DFT results

Calculations on a N-for-O substitution (N_O) in rutile SnO2 (space group P42/mnm) (total spin moment of 1 μB in the +4 charge state and 2 μB in the +3 charge state, with a metastable structure in the +4 charge state) with r²SCAN (remark: it has rearranged away from the named sites; the same atoms are lower as another defect; one charge is never the lowest (negative U); one vibration describes it poorly; one charge would lose its carrier to a band; such values missed their lab check) yield a ħω_eff, charge state q = +4, along the +4/+3 configuration coordinate of 61 meV and a ħω_eff, charge state q = +3, along the +4/+3 configuration coordinate of 30 meV.
With r²SCAN, we obtain for the vacancy-Si pair (V_In–Si_Ga) in Ga1 In1 O4 Zn1 (space group P2/m) (with an ordered cation distribution, In sublattice site surrounded by 6 O at 2.19 Å on average, net spin moment 1 μB when the charge is -1 and 0 μB when it is -2) (remark: such values missed their lab check) a ħω_eff, charge state q = -1, along the -1/-2 configuration coordinate of 27 meV, a structural relaxation energy of the q = -2 state from the atomic positions of the q = -1 state of 0.40 eV, a Huang–Rhys factor in charge state -2, starting from the geometry of charge state -1 of 7.9, a ħω_eff, charge state q = -2, along the -1/-2 configuration coordinate of 32 meV and an emission linewidth at 0 K for electron capture by the -1 charge state of 0.36 eV.
With r²SCAN, we obtain for N on O's site in rutile GeO2 (space group P42/mnm) (net spin 1 μB at charge +4 and 0 μB at charge +3, in a metastable form at charge +3) (remark: it has rearranged away from the named sites; the same atoms are lower as another defect; one charge is never the lowest (negative U); one charge would lose its carrier to a band; such values missed their lab check) a ħω_eff, charge state q = +4, along the +4/+3 configuration coordinate of 39 meV, a structural relaxation energy of the q = +3 state from the atomic positions of the q = +4 state of 1.70 eV, a Huang–Rhys factor in charge state +3, starting from the geometry of charge state +4 of 32, a ħω_eff, charge state q = +3, along the +4/+3 configuration coordinate of 48 meV and an emission linewidth at 0 K for electron capture by the +4 charge state of 0.69 eV.
Calculations on a Mg-for-Ti substitution (Mg_Ti) in anatase TiO2 (space group I41/amd) (N↑ − N↓ equivalent to 1 μB at q = -1 and 0 μB at q = -2) with r²SCAN (remark: one charge is never the lowest (negative U); such values missed their lab check) yield a ħω_eff, charge state q = -1, along the -1/-2 configuration coordinate of 35 meV, a structural relaxation energy of the q = -2 state from the atomic positions of the q = -1 state of 1.25 eV, a Huang–Rhys factor in charge state -2, starting from the geometry of charge state -1 of 25, a ħω_eff, charge state q = -2, along the -1/-2 configuration coordinate of 44 meV and an emission linewidth at 0 K for electron capture by the -1 charge state of 0.61 eV.